Relaxed structures from a DFT study of Pt at the Σ11 (113)[1-10] symmetric tilt grain boundary in fcc Ir

They can include metastable forms and reference structures, such as a clean host or a free molecule. Learned potentials proposed many of the starting structures, and made any amorphous part.

A periodic cell (Ir107Pt), relaxed in r2SCAN:
108
Lattice="11.5349 0 0 0 11.5349 0 0 0 11.5349" pbc="T T T"
Ir 3.849 0 0
Pt 7.689 0 0
Ir 11.53 0 0
Ir 1.922 1.923 0
Ir 5.753 1.936 0
Ir 9.626 1.937 0
Ir 3.848 3.841 0
Ir 7.689 3.841 0
Ir 11.531 3.841 0
Ir 1.922 5.767 0
Ir 5.767 5.767 0
Ir 9.612 5.767 0
Ir 3.848 7.693 0
Ir 7.69 7.694 0
Ir 11.531 7.694 0
Ir 1.922 9.612 0
Ir 5.753 9.598 0
Ir 9.626 9.598 0
Ir 1.922 0 1.923
Ir 5.753 0 1.937
Ir 9.627 0 1.937
Ir 0.002 1.923 1.924
Ir 3.842 1.923 1.924
Ir 7.69 1.938 1.938
Ir 1.922 3.846 1.923
Ir 5.766 3.847 1.924
Ir 9.613 3.847 1.923
Ir 0.001 5.767 1.923
Ir 3.843 5.767 1.923
Ir 7.689 5.767 1.923
Ir 1.922 7.688 1.923
Ir 5.766 7.687 1.924
Ir 9.613 7.687 1.923
Ir 0.002 9.611 1.924
Ir 3.842 9.611 1.923
Ir 7.689 9.597 1.937
Ir 3.849 0 3.841
Ir 7.689 0 3.841
Ir 11.531 -0.001 3.841
Ir 1.922 1.922 3.847
Ir 5.766 1.923 3.848
Ir 9.613 1.923 3.847
Ir 0 3.845 3.846
Ir 3.844 3.845 3.846
Ir 7.69 3.841 3.841
Ir 1.922 5.767 3.845
Ir 5.767 5.767 3.847
Ir 9.612 5.767 3.847
Ir 0 7.689 3.846
Ir 3.844 7.689 3.846
Ir 7.689 7.694 3.841
Ir 1.922 9.612 3.847
Ir 5.766 9.611 3.847
Ir 9.613 9.611 3.847
Ir 1.922 0 5.768
Ir 5.767 0 5.768
Ir 9.612 0 5.768
Ir 0.001 1.923 5.768
Ir 3.843 1.922 5.768
Ir 7.689 1.922 5.768
Ir 1.922 3.845 5.768
Ir 5.767 3.847 5.768
Ir 9.612 3.846 5.768
Ir -0.001 5.767 5.767
Ir 3.845 5.767 5.768
Ir 7.689 5.767 5.768
Ir 1.922 7.69 5.768
Ir 5.767 7.688 5.768
Ir 9.612 7.688 5.768
Ir 0.001 9.612 5.768
Ir 3.843 9.612 5.767
Ir 7.69 9.612 5.768
Ir 3.848 0 7.694
Ir 7.689 0 7.694
Ir 11.53 0 7.694
Ir 1.922 1.922 7.689
Ir 5.766 1.923 7.688
Ir 9.613 1.923 7.688
Ir 0 3.845 7.689
Ir 3.844 3.845 7.689
Ir 7.69 3.841 7.694
Ir 1.922 5.767 7.69
Ir 5.767 5.767 7.688
Ir 9.612 5.767 7.689
Ir 0 7.689 7.689
Ir 3.844 7.689 7.689
Ir 7.689 7.694 7.694
Ir 1.922 9.612 7.689
Ir 5.766 9.611 7.688
Ir 9.613 9.611 7.687
Ir 1.922 -0.001 9.612
Ir 5.752 0 9.598
Ir 9.626 0 9.598
Ir 0.002 1.923 9.612
Ir 3.842 1.923 9.611
Ir 7.69 1.937 9.598
Ir 1.922 3.847 9.613
Ir 5.766 3.847 9.612
Ir 9.613 3.847 9.611
Ir 0.001 5.767 9.613
Ir 3.843 5.767 9.613
Ir 7.689 5.767 9.612
Ir 1.922 7.688 9.613
Ir 5.766 7.687 9.612
Ir 9.613 7.687 9.611
Ir 0.002 9.611 9.612
Ir 3.842 9.611 9.611
Ir 7.689 9.597 9.597

A periodic cell (Ir108Pt), relaxed in r2SCAN:
109
Lattice="11.5349 0 0 0 11.5349 0 0 0 11.5349" pbc="T T T"
Ir 0.02 0.02 0.019
Ir 3.824 0.021 0.018
Ir 0.02 3.825 0.018
Ir 3.823 3.825 0.018
Pt 1.92 1.922 1.922
Ir 4.288 1.923 1.923
Ir 7.689 1.923 1.921
Ir 11.088 1.923 1.92
Ir 5.812 3.917 1.921
Ir 9.567 3.918 1.921
Ir 1.921 4.289 1.921
Ir 3.915 5.812 1.92
Ir 7.689 5.781 1.921
Ir 11.463 5.815 1.921
Ir 1.921 7.691 1.921
Ir 5.779 7.69 1.92
Ir 9.598 7.691 1.922
Ir 3.915 9.566 1.921
Ir 7.688 9.6 1.922
Ir 11.462 9.568 1.922
Ir 1.921 11.091 1.921
Ir 5.811 11.464 1.921
Ir 9.564 11.463 1.921
Ir 0.018 0.021 3.825
Ir 3.823 0.021 3.824
Ir 0.018 3.825 3.824
Ir 3.823 3.826 3.823
Ir 7.689 7.69 3.844
Ir 5.813 1.924 3.915
Ir 9.565 1.923 3.914
Ir 7.689 3.857 3.857
Ir 1.921 5.813 3.914
Ir 5.781 5.782 3.851
Ir 9.597 5.781 3.852
Ir 3.856 7.69 3.857
Ir 11.522 7.691 3.856
Ir 1.921 9.566 3.914
Ir 5.78 9.599 3.852
Ir 9.597 9.6 3.852
Ir 7.689 11.523 3.857
Ir 1.923 1.924 4.288
Ir 3.916 1.922 5.812
Ir 7.689 1.922 5.78
Ir 11.463 1.923 5.812
Ir 1.921 3.917 5.812
Ir 5.78 3.854 5.78
Ir 9.596 3.854 5.78
Ir 3.852 5.782 5.78
Ir 7.689 5.771 5.768
Ir 11.524 5.782 5.781
Ir 1.92 7.69 5.779
Ir 5.769 7.69 5.769
Ir 9.608 7.691 5.768
Ir 3.852 9.598 5.781
Ir 7.689 9.61 5.768
Ir 11.525 9.599 5.78
Ir 1.921 11.465 5.812
Ir 5.779 11.527 5.78
Ir 9.597 11.526 5.781
Ir 7.688 -0.001 7.688
Ir 1.921 1.923 7.689
Ir 5.779 1.923 7.689
Ir 9.598 1.923 7.688
Ir 7.689 3.847 7.689
Ir 3.856 3.857 7.689
Ir 11.521 3.858 7.688
Ir 1.921 5.781 7.689
Ir 5.769 5.771 7.689
Ir 9.609 5.77 7.688
Ir 3.845 7.689 7.689
Ir 7.689 7.691 7.688
Ir 11.533 7.691 7.688
Ir 1.921 9.6 7.689
Ir 5.768 9.611 7.689
Ir 9.609 9.611 7.688
Ir 3.856 11.523 7.689
Ir 11.521 11.524 7.688
Ir 3.914 1.923 9.565
Ir 7.688 1.923 9.597
Ir 11.462 1.925 9.565
Ir 1.921 3.917 9.566
Ir 5.78 3.855 9.596
Ir 9.598 3.854 9.597
Ir 3.852 5.782 9.597
Ir 7.688 5.771 9.608
Ir 11.526 5.783 9.596
Ir 1.922 7.691 9.598
Ir 5.769 7.691 9.608
Ir 9.608 7.692 9.608
Ir 3.853 9.599 9.596
Ir 7.688 9.61 9.61
Ir 11.525 9.599 9.597
Ir 1.921 11.464 9.565
Ir 5.781 11.527 9.597
Ir 9.597 11.527 9.597
Ir 1.92 1.922 11.09
Ir 5.812 1.923 11.463
Ir 9.565 1.923 11.461
Ir 7.689 3.858 11.52
Ir 1.922 5.814 11.464
Ir 5.781 5.782 11.525
Ir 9.597 5.782 11.525
Ir 3.855 7.691 11.521
Ir 7.688 7.691 11.533
Ir 11.521 7.691 11.52
Ir 1.922 9.568 11.462
Ir 5.78 9.6 11.525
Ir 9.597 9.599 11.526
Ir 7.688 11.524 11.52

A periodic cell (Ir153Pt), relaxed in r2SCAN with the first 21 atoms held:
154
Lattice="9.5158 -4.5086 0 0 9.0173 0 0 0 25.7641" pbc="T T T"
Ir 7.477 -2.276 0
Ir 0.68 2.233 0
Ir 3.399 2.233 0
Ir 6.117 2.233 0
Ir 8.836 2.233 0
Ir 2.039 6.741 0
Ir 4.758 6.741 0
Ir 2.039 0.203 1.291
Ir 4.758 0.203 1.291
Ir 7.477 0.203 1.291
Ir 0.68 4.712 1.291
Ir 3.399 4.712 1.291
Ir 6.117 4.712 1.291
Ir 8.836 4.712 1.291
Ir 2.039 0.203 24.473
Ir 4.758 0.203 24.473
Ir 7.477 0.203 24.473
Ir 0.68 4.712 24.473
Ir 3.399 4.712 24.473
Ir 6.117 4.712 24.473
Ir 8.836 4.712 24.473
Ir 6.12 -1.839 2.343
Ir 8.838 -1.839 2.342
Ir 2.041 2.67 2.342
Ir 4.76 2.669 2.342
Ir 7.479 2.67 2.342
Ir 0.682 7.179 2.342
Ir 3.401 7.178 2.342
Ir 0.678 0.621 3.556
Ir 3.397 0.621 3.556
Ir 6.116 0.621 3.556
Ir 8.836 0.621 3.555
Ir 2.038 5.129 3.556
Ir 4.756 5.13 3.556
Ir 7.474 5.129 3.555
Ir 4.757 -1.436 4.693
Ir 7.476 -1.436 4.695
Ir 0.678 3.073 4.694
Ir 3.397 3.073 4.694
Ir 6.116 3.073 4.694
Ir 8.834 3.073 4.694
Ir 2.038 7.581 4.694
Ir 8.839 -3.481 5.867
Ir 2.039 1.026 5.862
Ir 4.759 1.026 5.863
Ir 7.477 1.027 5.866
Ir 0.68 5.535 5.864
Ir 3.4 5.535 5.865
Ir 6.119 5.535 5.864
Ir 3.397 -1.024 7.014
Ir 6.116 -1.023 7.013
Ir 8.834 -1.022 7.015
Ir 2.038 3.486 7.016
Ir 4.756 3.486 7.016
Ir 7.475 3.486 7.015
Ir 0.678 7.994 7.013
Ir 7.478 -3.068 8.184
Ir 0.681 1.441 8.188
Ir 3.399 1.437 8.181
Ir 6.118 1.441 8.187
Ir 8.837 1.44 8.184
Ir 2.039 5.947 8.184
Ir 4.759 5.948 8.184
Ir 2.04 -0.618 9.32
Ir 4.759 -0.618 9.32
Ir 7.475 -0.621 9.325
Ir 0.679 3.892 9.324
Ir 3.4 3.89 9.331
Ir 6.119 3.893 9.324
Ir 8.84 3.888 9.325
Ir 6.114 -2.668 10.537
Ir 8.834 -2.665 10.536
Ir 2.028 1.84 10.516
Ir 4.766 1.839 10.515
Ir 7.475 1.844 10.535
Ir 0.679 6.35 10.537
Ir 3.397 6.352 10.538
Ir 0.682 -0.195 11.591
Ir 3.398 -0.216 11.585
Ir 6.114 -0.195 11.591
Ir 8.833 -0.198 11.591
Ir 2.032 4.324 11.59
Ir 4.763 4.324 11.59
Ir 7.478 4.31 11.591
Ir 4.767 -2.229 12.88
Ir 7.486 -2.23 12.88
Pt 3.401 2.244 12.88
Ir 0.66 2.278 12.88
Ir 6.142 2.278 12.88
Ir 8.832 2.279 12.88
Ir 2.036 6.788 12.88
Ir 0.685 -0.198 14.173
Ir 3.401 -0.219 14.178
Ir 6.117 -0.198 14.173
Ir 8.836 -0.201 14.173
Ir 2.035 4.321 14.174
Ir 4.766 4.321 14.174
Ir 7.481 4.307 14.173
Ir 6.116 -2.67 15.225
Ir 8.836 -2.667 15.226
Ir 2.03 1.838 15.247
Ir 4.768 1.837 15.247
Ir 7.477 1.842 15.227
Ir 0.682 6.347 15.225
Ir 3.399 6.349 15.224
Ir 2.041 -0.618 16.443
Ir 4.76 -0.619 16.443
Ir 7.476 -0.621 16.438
Ir 0.68 3.892 16.439
Ir 3.4 3.889 16.433
Ir 6.12 3.892 16.439
Ir 8.84 3.887 16.438
Ir 7.477 -3.069 17.579
Ir 0.68 1.44 17.575
Ir 3.399 1.437 17.582
Ir 6.117 1.44 17.576
Ir 8.836 1.44 17.579
Ir 2.039 5.947 17.579
Ir 4.759 5.947 17.579
Ir 3.399 -1.025 18.75
Ir 8.837 -1.024 18.748
Ir 2.041 3.485 18.748
Ir 4.758 3.485 18.748
Ir 7.478 3.485 18.749
Ir 6.118 -1.024 18.75
Ir 0.681 7.993 18.75
Ir 8.839 -3.482 19.897
Ir 2.04 1.025 19.9
Ir 4.76 1.026 19.9
Ir 7.477 1.026 19.897
Ir 0.681 5.534 19.899
Ir 3.4 5.534 19.898
Ir 6.12 5.534 19.899
Ir 4.761 -1.438 21.07
Ir 7.48 -1.437 21.069
Ir 0.682 3.071 21.07
Ir 3.401 3.071 21.07
Ir 6.12 3.072 21.07
Ir 8.838 3.071 21.069
Ir 2.041 7.579 21.07
Ir 0.68 0.62 22.207
Ir 3.399 0.619 22.207
Ir 6.119 0.619 22.207
Ir 8.838 0.619 22.208
Ir 2.04 5.128 22.207
Ir 4.759 5.128 22.207
Ir 7.477 5.128 22.208
Ir 6.119 -1.838 23.421
Ir 8.838 -1.839 23.421
Ir 2.041 2.67 23.422
Ir 4.76 2.67 23.422
Ir 7.479 2.67 23.421
Ir 0.681 7.179 23.422
Ir 3.401 7.178 23.422

A periodic cell (Ir153Pt), relaxed in r2SCAN with the first 21 atoms held:
154
Lattice="9.5158 -4.5086 0 0 9.0173 0 0 0 25.7641" pbc="T T T"
Ir 7.477 -2.276 0
Ir 0.68 2.233 0
Ir 3.399 2.233 0
Ir 6.117 2.233 0
Ir 8.836 2.233 0
Ir 2.039 6.741 0
Ir 4.758 6.741 0
Ir 2.039 0.203 1.291
Ir 4.758 0.203 1.291
Ir 7.477 0.203 1.291
Ir 0.68 4.712 1.291
Ir 3.399 4.712 1.291
Ir 6.117 4.712 1.291
Ir 8.836 4.712 1.291
Ir 2.039 0.203 24.473
Ir 4.758 0.203 24.473
Ir 7.477 0.203 24.473
Ir 0.68 4.712 24.473
Ir 3.399 4.712 24.473
Ir 6.117 4.712 24.473
Ir 8.836 4.712 24.473
Ir 6.119 -1.838 2.341
Ir 8.837 -1.838 2.342
Ir 2.041 2.67 2.342
Ir 4.761 2.67 2.342
Ir 7.48 2.67 2.341
Ir 0.682 7.179 2.341
Ir 3.401 7.179 2.342
Ir 0.678 0.621 3.556
Ir 3.397 0.621 3.555
Ir 6.117 0.622 3.556
Ir 8.834 0.622 3.556
Ir 2.038 5.13 3.557
Ir 4.757 5.131 3.556
Ir 7.475 5.13 3.556
Ir 4.757 -1.435 4.694
Ir 7.477 -1.435 4.698
Ir 0.678 3.073 4.692
Ir 3.398 3.073 4.692
Ir 6.115 3.074 4.698
Ir 8.835 3.074 4.694
Ir 2.038 7.583 4.694
Ir 8.838 -3.481 5.862
Ir 2.04 1.027 5.863
Ir 4.759 1.028 5.862
Ir 7.478 1.028 5.863
Ir 0.682 5.537 5.863
Ir 3.399 5.536 5.864
Ir 6.119 5.537 5.864
Ir 3.397 -1.023 7.014
Ir 6.115 -1.019 7.013
Ir 8.836 -1.021 7.017
Ir 2.038 3.484 7.015
Ir 4.756 3.487 7.017
Ir 7.477 3.49 7.013
Ir 0.679 7.994 7.014
Ir 7.48 -3.07 8.186
Ir 0.68 1.44 8.183
Ir 3.4 1.44 8.183
Ir 6.116 1.438 8.186
Ir 8.835 1.442 8.183
Ir 2.04 5.951 8.193
Ir 4.762 5.95 8.184
Ir 2.04 -0.609 9.328
Ir 4.758 -0.62 9.326
Ir 7.475 -0.617 9.321
Ir 0.67 3.892 9.304
Ir 3.412 3.892 9.303
Ir 6.122 3.892 9.322
Ir 8.838 3.889 9.326
Ir 6.119 -2.665 10.537
Ir 8.84 -2.659 10.541
Ir 2.038 1.824 10.522
Ir 4.75 1.85 10.541
Ir 7.471 1.843 10.537
Ir 0.664 6.37 10.524
Ir 3.41 6.37 10.523
Ir 0.675 -0.196 11.594
Ir 3.402 -0.196 11.594
Ir 6.12 -0.195 11.591
Ir 8.82 -0.196 11.59
Pt 2.038 4.317 11.61
Ir 4.772 4.313 11.59
Ir 7.473 4.313 11.591
Ir 4.758 -2.233 12.877
Ir 7.48 -2.231 12.881
Ir 0.681 2.262 12.894
Ir 3.403 2.262 12.895
Ir 6.12 2.278 12.881
Ir 8.842 2.276 12.877
Ir 2.042 6.813 12.897
Ir 0.678 -0.202 14.175
Ir 3.405 -0.202 14.175
Ir 6.122 -0.205 14.173
Ir 8.841 -0.205 14.171
Ir 2.042 4.302 14.202
Ir 4.759 4.303 14.171
Ir 7.478 4.304 14.173
Ir 6.119 -2.671 15.224
Ir 8.835 -2.671 15.227
Ir 2.04 1.836 15.227
Ir 4.761 1.838 15.227
Ir 7.477 1.838 15.224
Ir 0.68 6.35 15.223
Ir 3.4 6.35 15.223
Ir 2.041 -0.619 16.442
Ir 4.762 -0.619 16.441
Ir 7.478 -0.618 16.44
Ir 0.68 3.889 16.443
Ir 3.402 3.89 16.442
Ir 6.119 3.891 16.44
Ir 8.836 3.89 16.441
Ir 7.477 -3.07 17.578
Ir 0.68 1.438 17.58
Ir 3.399 1.437 17.58
Ir 6.118 1.438 17.578
Ir 8.836 1.438 17.578
Ir 2.04 5.948 17.578
Ir 4.759 5.947 17.578
Ir 3.4 -1.025 18.748
Ir 6.119 -1.025 18.749
Ir 8.837 -1.025 18.749
Ir 2.04 3.484 18.748
Ir 4.759 3.484 18.748
Ir 7.477 3.483 18.749
Ir 0.68 7.992 18.748
Ir 8.837 -3.483 19.9
Ir 2.041 1.025 19.9
Ir 4.761 1.026 19.9
Ir 7.479 1.025 19.9
Ir 0.682 5.534 19.899
Ir 3.4 5.534 19.899
Ir 6.119 5.534 19.9
Ir 4.76 -1.438 21.07
Ir 7.478 -1.438 21.071
Ir 0.682 3.07 21.07
Ir 3.402 3.07 21.07
Ir 6.121 3.07 21.072
Ir 8.839 3.07 21.07
Ir 2.042 7.579 21.07
Ir 0.681 0.619 22.207
Ir 3.399 0.619 22.207
Ir 6.118 0.619 22.208
Ir 8.837 0.619 22.207
Ir 2.04 5.128 22.207
Ir 4.759 5.128 22.207
Ir 7.478 5.127 22.207
Ir 6.119 -1.839 23.422
Ir 8.838 -1.839 23.422
Ir 2.041 2.67 23.422
Ir 4.76 2.67 23.422
Ir 7.479 2.67 23.423
Ir 0.681 7.178 23.422
Ir 3.401 7.178 23.422

A periodic cell (Ir153Pt), relaxed in r2SCAN with the first 21 atoms held:
154
Lattice="9.5158 -4.5086 0 0 9.0173 0 0 0 25.7641" pbc="T T T"
Ir 7.477 -2.276 0
Ir 0.68 2.233 0
Ir 3.399 2.233 0
Ir 6.117 2.233 0
Ir 8.836 2.233 0
Ir 2.039 6.741 0
Ir 4.758 6.741 0
Ir 2.039 0.203 1.291
Ir 4.758 0.203 1.291
Ir 7.477 0.203 1.291
Ir 0.68 4.712 1.291
Ir 3.399 4.712 1.291
Ir 6.117 4.712 1.291
Ir 8.836 4.712 1.291
Ir 2.039 0.203 24.473
Ir 4.758 0.203 24.473
Ir 7.477 0.203 24.473
Ir 0.68 4.712 24.473
Ir 3.399 4.712 24.473
Ir 6.117 4.712 24.473
Ir 8.836 4.712 24.473
Ir 6.12 -1.839 2.342
Ir 8.839 -1.838 2.346
Ir 2.041 2.67 2.341
Ir 4.761 2.67 2.341
Ir 7.478 2.671 2.346
Ir 0.682 7.178 2.342
Ir 3.401 7.179 2.343
Ir 0.678 0.622 3.555
Ir 3.397 0.619 3.555
Ir 6.117 0.622 3.555
Ir 8.835 0.622 3.556
Ir 2.038 5.13 3.556
Ir 4.756 5.13 3.556
Ir 7.476 5.13 3.556
Ir 4.758 -1.437 4.693
Ir 7.476 -1.434 4.693
Ir 0.68 3.074 4.699
Ir 3.397 3.07 4.69
Ir 6.115 3.074 4.699
Ir 8.835 3.075 4.693
Ir 2.037 7.581 4.693
Ir 8.839 -3.484 5.866
Ir 2.04 1.025 5.862
Ir 4.76 1.025 5.862
Ir 7.477 1.024 5.866
Ir 0.679 5.536 5.863
Ir 3.4 5.536 5.869
Ir 6.121 5.536 5.863
Ir 3.397 -1.018 7.019
Ir 6.115 -1.025 7.018
Ir 8.835 -1.022 7.016
Ir 2.027 3.482 6.998
Ir 4.768 3.481 6.997
Ir 7.476 3.487 7.016
Ir 0.68 7.992 7.017
Ir 7.479 -3.067 8.186
Ir 0.685 1.444 8.188
Ir 3.4 1.418 8.178
Ir 6.114 1.443 8.187
Ir 8.836 1.442 8.186
Ir 2.029 5.963 8.177
Ir 4.77 5.963 8.177
Ir 2.035 -0.617 9.326
Ir 4.765 -0.617 9.327
Ir 7.483 -0.616 9.326
Ir 0.656 3.892 9.326
Pt 3.4 3.89 9.314
Ir 6.144 3.892 9.326
Ir 8.833 3.892 9.326
Ir 6.112 -2.671 10.541
Ir 8.833 -2.665 10.541
Ir 2.027 1.83 10.548
Ir 4.766 1.83 10.549
Ir 7.477 1.844 10.541
Ir 0.682 6.346 10.541
Ir 3.397 6.365 10.549
Ir 0.679 -0.196 11.593
Ir 3.398 -0.203 11.592
Ir 6.118 -0.196 11.594
Ir 8.834 -0.198 11.599
Ir 2.041 4.313 11.607
Ir 4.754 4.313 11.606
Ir 7.478 4.31 11.598
Ir 4.761 -2.228 12.886
Ir 7.479 -2.229 12.88
Ir 0.681 2.277 12.885
Ir 3.401 2.277 12.877
Ir 6.122 2.278 12.884
Ir 8.84 2.28 12.88
Ir 2.042 6.79 12.886
Ir 0.682 -0.204 14.175
Ir 3.401 -0.202 14.174
Ir 6.121 -0.203 14.175
Ir 8.839 -0.203 14.176
Ir 2.039 4.304 14.176
Ir 4.764 4.305 14.175
Ir 7.48 4.305 14.176
Ir 6.119 -2.669 15.227
Ir 8.837 -2.67 15.226
Ir 2.039 1.84 15.226
Ir 4.759 1.84 15.226
Ir 7.478 1.839 15.226
Ir 0.68 6.348 15.227
Ir 3.399 6.348 15.226
Ir 2.041 -0.618 16.44
Ir 4.76 -0.618 16.44
Ir 7.478 -0.618 16.441
Ir 0.681 3.891 16.442
Ir 3.4 3.893 16.434
Ir 6.12 3.891 16.442
Ir 8.838 3.891 16.441
Ir 7.477 -3.07 17.579
Ir 0.68 1.439 17.578
Ir 3.399 1.44 17.578
Ir 6.117 1.439 17.578
Ir 8.836 1.439 17.579
Ir 2.04 5.947 17.578
Ir 4.758 5.947 17.578
Ir 3.399 -1.025 18.748
Ir 6.118 -1.025 18.749
Ir 8.837 -1.025 18.749
Ir 2.041 3.484 18.749
Ir 4.759 3.484 18.749
Ir 7.478 3.484 18.749
Ir 0.681 7.993 18.749
Ir 8.838 -3.483 19.899
Ir 2.041 1.026 19.899
Ir 4.76 1.026 19.899
Ir 7.478 1.026 19.899
Ir 0.682 5.534 19.9
Ir 3.4 5.535 19.899
Ir 6.119 5.534 19.9
Ir 4.761 -1.438 21.071
Ir 7.479 -1.438 21.07
Ir 0.682 3.071 21.07
Ir 3.401 3.071 21.07
Ir 6.12 3.071 21.07
Ir 8.839 3.071 21.07
Ir 2.041 7.579 21.071
Ir 0.681 0.619 22.207
Ir 3.4 0.619 22.207
Ir 6.118 0.619 22.207
Ir 8.837 0.619 22.207
Ir 2.041 5.128 22.207
Ir 4.759 5.128 22.207
Ir 7.478 5.128 22.207
Ir 6.119 -1.839 23.422
Ir 8.838 -1.838 23.422
Ir 2.041 2.67 23.422
Ir 4.76 2.67 23.422
Ir 7.479 2.67 23.422
Ir 0.682 7.179 23.422
Ir 3.401 7.179 23.422

A periodic cell (Ir153Pt), relaxed in r2SCAN with the first 21 atoms held:
154
Lattice="9.5158 -4.5086 0 0 9.0173 0 0 0 25.7641" pbc="T T T"
Ir 7.477 -2.276 0
Ir 0.68 2.233 0
Ir 3.399 2.233 0
Ir 6.117 2.233 0
Ir 8.836 2.233 0
Ir 2.039 6.741 0
Ir 4.758 6.741 0
Ir 2.039 0.203 1.291
Ir 4.758 0.203 1.291
Ir 7.477 0.203 1.291
Ir 0.68 4.712 1.291
Ir 3.399 4.712 1.291
Ir 6.117 4.712 1.291
Ir 8.836 4.712 1.291
Ir 2.039 0.203 24.473
Ir 4.758 0.203 24.473
Ir 7.477 0.203 24.473
Ir 0.68 4.712 24.473
Ir 3.399 4.712 24.473
Ir 6.117 4.712 24.473
Ir 8.836 4.712 24.473
Ir 6.12 -1.838 2.343
Ir 8.838 -1.838 2.342
Ir 2.042 2.67 2.341
Ir 4.76 2.67 2.342
Ir 7.478 2.67 2.342
Ir 0.682 7.178 2.341
Ir 3.401 7.178 2.341
Ir 0.678 0.62 3.555
Ir 3.397 0.62 3.555
Ir 6.114 0.621 3.558
Ir 8.835 0.621 3.557
Ir 2.038 5.129 3.557
Ir 4.756 5.13 3.557
Ir 7.478 5.129 3.559
Ir 4.757 -1.437 4.693
Ir 7.475 -1.436 4.693
Ir 0.679 3.072 4.693
Ir 3.397 3.072 4.693
Ir 6.116 3.073 4.693
Ir 8.835 3.072 4.693
Ir 2.038 7.58 4.693
Ir 8.838 -3.482 5.867
Ir 2.04 1.023 5.86
Ir 4.759 1.027 5.867
Ir 7.478 1.028 5.862
Ir 0.681 5.534 5.863
Ir 3.4 5.533 5.863
Ir 6.118 5.536 5.862
Ir 3.398 -1.025 7.014
Ir 6.115 -1.026 7.016
Ir 8.833 -1.023 7.014
Ir 2.038 3.484 7.019
Ir 4.758 3.486 7.014
Ir 7.475 3.482 7.016
Ir 0.677 7.992 7.014
Ir 7.477 -3.07 8.184
Ir 0.671 1.435 8.168
Ir 3.41 1.435 8.166
Ir 6.12 1.438 8.184
Ir 8.838 1.435 8.186
Ir 4.758 5.943 8.187
Ir 2.04 5.951 8.185
Ir 2.04 -0.633 9.321
Ir 4.756 -0.615 9.325
Ir 7.477 -0.619 9.324
Ir 0.673 3.902 9.319
Ir 3.407 3.902 9.32
Ir 6.119 3.889 9.324
Ir 8.84 3.894 9.325
Ir 6.12 -2.669 10.539
Ir 8.815 -2.67 10.541
Pt 2.038 1.845 10.536
Ir 4.775 1.839 10.541
Ir 7.47 1.839 10.54
Ir 0.669 6.349 10.535
Ir 3.405 6.349 10.535
Ir 0.668 -0.219 11.599
Ir 3.409 -0.219 11.6
Ir 6.118 -0.202 11.594
Ir 8.839 -0.207 11.592
Ir 2.038 4.336 11.601
Ir 4.753 4.301 11.592
Ir 7.474 4.306 11.594
Ir 4.754 -2.223 12.883
Ir 7.48 -2.232 12.883
Ir 0.67 2.282 12.907
Ir 3.413 2.281 12.905
Ir 6.12 2.277 12.883
Ir 8.845 2.286 12.884
Ir 2.042 6.779 12.877
Ir 0.684 -0.195 14.175
Ir 3.4 -0.196 14.175
Ir 6.12 -0.201 14.175
Ir 8.837 -0.194 14.173
Ir 2.042 4.301 14.176
Ir 4.761 4.314 14.173
Ir 7.479 4.308 14.175
Ir 6.117 -2.668 15.225
Ir 8.837 -2.665 15.228
Ir 2.04 1.841 15.228
Ir 4.759 1.843 15.228
Ir 7.478 1.841 15.225
Ir 0.681 6.351 15.228
Ir 3.399 6.351 15.229
Ir 2.041 -0.618 16.44
Ir 4.76 -0.617 16.442
Ir 7.479 -0.615 16.441
Ir 0.681 3.893 16.442
Ir 3.4 3.893 16.442
Ir 6.119 3.893 16.441
Ir 8.838 3.892 16.441
Ir 7.478 -3.067 17.576
Ir 0.68 1.44 17.581
Ir 3.399 1.44 17.58
Ir 6.117 1.441 17.576
Ir 8.836 1.442 17.578
Ir 2.039 5.949 17.578
Ir 4.758 5.95 17.579
Ir 3.4 -1.023 18.749
Ir 6.119 -1.023 18.749
Ir 8.837 -1.023 18.75
Ir 2.04 3.485 18.748
Ir 4.759 3.486 18.75
Ir 7.477 3.486 18.749
Ir 0.681 7.994 18.749
Ir 8.837 -3.482 19.9
Ir 2.041 1.026 19.9
Ir 4.761 1.026 19.9
Ir 7.479 1.026 19.9
Ir 0.681 5.535 19.9
Ir 3.4 5.535 19.9
Ir 6.119 5.535 19.901
Ir 4.76 -1.437 21.07
Ir 7.479 -1.437 21.07
Ir 0.682 3.071 21.07
Ir 3.401 3.072 21.07
Ir 6.12 3.072 21.07
Ir 8.839 3.072 21.07
Ir 2.041 7.58 21.07
Ir 0.681 0.62 22.207
Ir 3.4 0.62 22.207
Ir 6.118 0.62 22.208
Ir 8.838 0.62 22.208
Ir 2.04 5.128 22.207
Ir 4.758 5.128 22.208
Ir 7.478 5.128 22.208
Ir 6.119 -1.838 23.422
Ir 8.838 -1.838 23.422
Ir 2.041 2.67 23.422
Ir 4.76 2.67 23.422
Ir 7.479 2.67 23.422
Ir 0.682 7.179 23.422
Ir 3.4 7.179 23.422
